Simulation summary

compound, symmetry, case, functional, remark, bond-stretching force constant k between Ga and its nearest N neighbor [eV/Å²], Ga–N stretching force constant for the 2nd to 4th nearest N atoms [eV/Å²]
wurtzite InN, P63mc, "Ga on In's site, neutral", DFT-PBEsol, the host's gap nearly or wholly closes in this functional, 5.8, 5.3